Simulation summary

amorphous SiO2 with 4.1 OH/nm², full inhibitor layer of 3-hexyne (bound by hexyne + H* → C6H11*), 1.45 nm² surface unit cell, packing density 3.4 molecules/nm²
functional: HSE06-D3(BJ)//r2SCAN+rVV10
remark: r2SCAN+rVV10 missed its lab check on layers' densities and losses; one patch of a glass that a learned potential made; the layer with a gap isn't in its best packing; the slab has a lower form; this layer may not form
re-adsorption reaction energy of the least strongly bound molecule: -1.56 eV